Calculated properties

Formula & Symmetry & Case & Method & Remark & Result \\
\hline
CrN (chromium nitride) & I4/mmm, tetragonal & C substituting for N ($\mathrm{C_{N}}$), 1 out of 16 & PBEsol & - & net spin moment of the cell 2.198 μB; largest spin moment on one atom 1.862 μB \\
Zr$_2$Sn$_2$S$_7$Se & P3m1, trigonal & Sb substituting for Sn ($\mathrm{Sb_{Sn}}$) (site 1 of 2), 25% Sb doping & PBE+D3(BJ) & doubtful & net spin moment of the cell 0.225 μB; largest spin moment on one atom 0.049 μB \\
InGa$_3$S$_4$ & P3m1, trigonal & As substituting for S ($\mathrm{As_{S}}$) (site 2 of 4), 1 out of 16 & r2SCAN+D3(BJ) & doubtful: the moment doesn't fit the electron count, so bands are partly filled on this k-mesh & net spin moment of the cell 0.779 μB; largest spin moment on one atom 0.133 μB \\
zincblende aluminum arsenide & - & neutral Al vacancy defect ($\mathrm{Vac_{Al}}$), periodic cell with 32 atoms & PBEsol & doubtful: the moment doesn't fit the electron count, so bands are partly filled on this k-mesh & net spin moment of the cell 1.673 μB; largest spin moment on one atom 0.117 μB \\
CaMgF4 & Cmmm & Sb substituting for Mg, 1 in 4 & LAK & - & net spin moment of the cell 1 μB; largest spin moment on one atom 0.360 μB \\
α-HFeO$_2$ & - & neutral interstitial H ($\mathrm{H_{i}}$), periodic cell with 32 atoms & PBEsol & doubtful: the moment doesn't fit the electron count, so bands are partly filled on this k-mesh & net spin moment of the cell 0.617 μB; largest spin moment on one atom 3.666 μB \\
Rb$_2$ZnNiCl$_6$ & P-3, trigonal & neutral Cl vacancy defect ($\mathrm{Vac_{Cl}}$), periodic cell with 30 atoms & BLYP & - & net spin moment of the cell 5 μB; largest spin moment on one atom 1.389 μB \\
Cs$_2$AgYCl$_6$ & Fm-3m, cubic & Sr substituting for Y ($\mathrm{Sr_{Y}}$), 1 out of 4 & PBEsol & - & net spin moment of the cell 0.998 μB; largest spin moment on one atom 0.151 μB \\
In3Ga3Al2As8 & P3m1 & Si substituting for Ga (site 2 of 3), 1 in 9 & PBE & doubtful & net spin moment of the cell 0.103 μB; largest spin moment on one atom 0.013 μB \\
Li$_2$MnN$_2$ & P-3m1, trigonal & C substituting for N ($\mathrm{C_{N}}$), 6.25% C doping & r2SCAN & - & net spin moment of the cell 23 μB; largest spin moment on one atom 2.671 μB \\
cubic gallium phosphide & - & neutral antisite Ga on the P sublattice ($\mathrm{Ga_{P}}$), periodic cell with 32 atoms & PBE & doubtful: the moment doesn't fit the electron count, so bands are partly filled on this k-mesh & net spin moment of the cell 0.887 μB; largest spin moment on one atom 0.140 μB \\
Cs$_2$LiCl$_3$ & P2$_1$/m, monoclinic & Te substituting for Cl ($\mathrm{Te_{Cl}}$) (7-fold site), 1 out of 12 & TASK & - & net spin moment of the cell 1 μB; largest spin moment on one atom 0.390 μB \\
BN (boron nitride) & P-6m2, hexagonal & neutral interstitial H atom ($\mathrm{H_{i}}$), periodic cell with 36 atoms & PBEsol & doubtful: the moment doesn't fit the electron count, so bands are partly filled on this k-mesh & net spin moment of the cell 0.875 μB; largest spin moment on one atom 0.032 μB \\
TiSn$_2$Se$_6$ & P-3m1, trigonal & In substituting for Sn ($\mathrm{In_{Sn}}$), 12.5% In doping & PBE+D3(BJ) & doubtful & net spin moment of the cell 0.977 μB \\
pyrargyrite (silver thioantimonite) & - & Si substituting for Sb ($\mathrm{Si_{Sb}}$), 1 out of 4 & PBEsol & doubtful: the moment doesn't fit the electron count, so bands are partly filled on this k-mesh & net spin moment of the cell 0.775 μB; largest spin moment on one atom 0.093 μB \\
MgZnO2 & P3m1 & neutral Mg vacancy, 36-atom cell & PBE+D3(BJ) & - & net spin moment of the cell 2 μB; largest spin moment on one atom 0.325 μB \\
TiO$_2$ (titanium dioxide) & P6$_4$22, hexagonal & F substituting for O ($\mathrm{F_{O}}$), 5.56% F doping & PBEsol & - & net spin moment of the cell 0.926 μB; largest spin moment on one atom 0.151 μB \\
YSc2InN4 & I-4m2 & neutral In vacancy, 32-atom cell & PBEsol & doubtful & net spin moment of the cell 0.192 μB; largest spin moment on one atom 0.027 μB \\
chloromagnesite (magnesium chloride) & - & neutral Cl vacancy defect ($\mathrm{Vac_{Cl}}$), periodic cell with 36 atoms & PBEsol+D3(BJ) & doubtful: a missing or small moment may come from starting with too little spin, or none & net spin moment of the cell 0.000 μB; largest spin moment on one atom 0.000 μB \\
MoSeS (molybdenum sulfide selenide) & P-3m1, trigonal & Bi substituting for Mo ($\mathrm{Bi_{Mo}}$) (next to 6 S), 1 out of 12 & PBE & doubtful & net spin moment of the cell 0.002 μB; largest spin moment on one atom 0.000 μB \\
Li$_2$GeO$_3$ (lithium metagermanate) & Cmc2$_1$, orthorhombic & N substituting for O ($\mathrm{N_{O}}$) (4-fold site), 1 out of 18 & r2SCAN+D3(BJ) & - & net spin moment of the cell 1 μB; largest spin moment on one atom 0.578 μB \\
monoclinic cadmium orthotellurate & - & N substituting for O ($\mathrm{N_{O}}$) (site 2 of 3), 8.33% N doping & PBEsol & - & net spin moment of the cell 1 μB; largest spin moment on one atom 0.510 μB \\
H2MnO2 & C2/m & neutral H interstitial, 30-atom cell & HSEsol & doubtful & net spin moment of the cell 0.249 μB; largest spin moment on one atom 4.595 μB \\
GeSi$_3$O$_8$ & Cmmm, orthorhombic & Ag substituting for Si ($\mathrm{Ag_{Si}}$) (site 2 of 2), 1 out of 6 & LDA & doubtful & net spin moment of the cell 0.500 μB; largest spin moment on one atom 0.184 μB \\